First-principles data

compound	space group	system	theory	remark	result
Hf1 N3 Nb2	P-3m1	in the unit cell of TiNb2N3	PBE	-	density of states within about 0.2 eV of the Fermi energy 0.405 states/eV per atom
Ga2SeTe2	R-3m	on the lattice of Sb2SeTe2	SCAN	-	density of states within about 0.2 eV of the Fermi energy 0.439 states/eV per atom
Bi2 Ni1 Ru1	P-3m1	(0001) in-plane biaxial strain of +1.6%, no out-of-plane cell relaxation	vdW-DF2	-	density of states within about 0.2 eV of the Fermi energy 0.983 states/eV per atom; total energy per atom referenced to zero strain 5.978 meV atom⁻¹; average in-plane normal stress (+ tensile, − compressive) 2.366 GPa
Pd2Si (palladium silicide)	P6_3/mmc	4.5 GPa	PBEsol	-	density of states within about 0.2 eV of the Fermi energy 0.444 states/eV per atom
Sb4 Sc1 Y1	Amm2	-2.4% (100) biaxial strain	PBE	-	density of states within about 0.2 eV of the Fermi energy 0.581 states/eV per atom
Gd1 Pd3	Pm-3m	-0.8% (110) biaxial strain	PBEsol	doubtful	density of states within about 0.2 eV of the Fermi energy 0.444 states/eV per atom; spin polarisation of the electronic states near the Fermi level -2.67 %
Nb1 O6 Sn1 Sr2	P4/mmm	-	r2SCAN	-	density of states within about 0.2 eV of the Fermi energy 0.340 states/eV per atom
Au1 O2 Sc1	P4mm	-	PBE	-	density of states within about 0.2 eV of the Fermi energy 0.371 states/eV per atom; mean Fermi velocity ⟨v_F⟩ 2.167 10⁵ m/s
As1 Mg2 O2 Sc1	I4/mmm	4 GPa	PW91	-	density of states within about 0.2 eV of the Fermi energy 0.018 states/eV per atom
ordered Ta1.5Nb1.5Ga2	Amm2	-	PBEsol	-	density of states within about 0.2 eV of the Fermi energy 0.366 states/eV per atom
LuAuSn	F-43m	-	optB88-vdW	-	density of states within about 0.2 eV of the Fermi energy 0.071 states/eV per atom
Al4As3	R-3m	on the lattice of Sn4As3	r2SCAN	doubtful	density of states within about 0.2 eV of the Fermi energy 0.351 states/eV per atom